First-principles data

crystal	space group	theory	atomic volume [A^3/atom]
CdGa4Sb4Te	Cm, #8	PET-OMAD-S (machine-learned potential)	29.6
BaSr5Pd4Cd4	C2, #5	r²SCAN	29.7
Nb2Ru	Fmmm, #69	r²SCAN	16.5
La2Fe2CSi2	C2/m, #12	PET-OMat-S (machine-learned potential)	17.8
Hf2Ta2NbC5	I4/mmm, #139	SevenNet-l3i5 (machine-learned potential)	11.8
CdHgZn3Se5	Imm2, #44	SevenNet-l3i5 (machine-learned potential)	26.2
IrPd5	Amm2, #38	GGA-PBEsol	14.5
Ta2NbW9	Immm, #71	SOGGA11	16.6
BiNO4	Aem2, #39	rVV10	13.6
TiTaCo2Ni4	Pmm2, #25	GGA-PBEsol	11.6
Sr2HfPbO6	P21/c	GGA-PBEsol	14.0
NbFeCoGa	F-43m	MACE-MPA-0 (machine-learned potential)	13.1
Ti6C3O2	C2/m	r²SCAN	10.8
In3AlGa2P6	Cm, #8	r²SCAN+rVV10	22.7
InGa4N4Sb	Cm	r²SCAN	14.8
Zr3Pt3ZnAl2	Amm2, #38	r²SCAN	17.6